Computed values

With DFT-PBEsol, we obtain for Sc-substituted wurtzite AlN (41.7% cation-site substitution) ((0001) film, εxx = εyy = 0%, single SQS cell (Al₂₈Sc₂₀N₄₈)) (remark: the same calculation in r2SCAN+rVV10 missed its lab check) an electronic dielectric constant in the basal plane of 5.60 and a high-frequency dielectric constant parallel to the c axis of 5.96.

With DFT-r2SCAN, we obtain for wurtzite AlN with Ca on 8.33% of the cation sites and Hf on 8.33% of the cation sites ((0001) film at 0% biaxial strain, one quasi-random Al40Ca4Hf4N48 cell) (remark: the same calculation in r2SCAN+rVV10 missed its lab check) an electronic dielectric constant in the basal plane of 4.58 and a high-frequency dielectric constant parallel to the c axis of 4.80.

With DFT-HSE06, we obtain for wurtzite Al0.83Sc0.17N with compensating vacancies on 4.17% of the cation sites and compensating vacancies on 4.17% of the N sites (stress-free, one quasi-random Al38Sc8N46 cell) (remark: the same calculation in r2SCAN+rVV10 missed its lab check) an electronic dielectric constant in the basal plane of 4.47 and a high-frequency dielectric constant parallel to the c axis of 4.61.

With DFT-HSE06, we obtain for Y-substituted wurtzite Ga₀.₇₅Sc₀.₂₅N (16.7% cation-site substitution) (zero pressure, one Ga₂₈Sc₁₂Y₈N₄₈ SQS) (remark: the same calculation in r2SCAN+rVV10 missed its lab check) an electronic dielectric constant in the basal plane of 5.51 and a high-frequency dielectric constant parallel to the c axis of 5.63.

With DFT (LDA), we obtain for wurtzite Al0.75Sc0.25N with Lu on 8.33% of the cation sites (stress-free, one quasi-random Al32Sc12Lu4N48 cell) (remark: the same calculation in r2SCAN+rVV10 missed its lab check) an electronic dielectric constant in the basal plane of 5.39 and a high-frequency dielectric constant parallel to the c axis of 5.66.

Calculations on B-substituted wurtzite AlN (8.33% cation-site substitution) (zero pressure, one Al₄₄B₄N₄₈ SQS) with DFT-r2SCAN (remark: the same calculation in r2SCAN+rVV10 missed its lab check) yield an electronic dielectric constant in the basal plane of 4.25 and a high-frequency dielectric constant parallel to the c axis of 4.44.

Calculations on boron- and yttrium-codoped wurtzite AlN, with 4.17% and 4.17% of cation sites occupied, respectively (zero pressure, one Al₄₄B₂Y₂N₄₈ SQS) with DFT (LDA) (remark: the same calculation in r2SCAN+rVV10 missed its lab check) yield an electronic dielectric constant in the basal plane of 4.67 and a high-frequency dielectric constant parallel to the c axis of 4.85.

With DFT-r2SCAN, we obtain for B4 ZnO with 6.25 uncompensated O vacancies per 100 O sites (no external stress, supercell composition Zn₄₈O₄₅) (remark: the same calculation in r2SCAN+rVV10 missed its lab check) an electronic dielectric constant in the basal plane of 4.54 and a high-frequency dielectric constant parallel to the c axis of 4.63.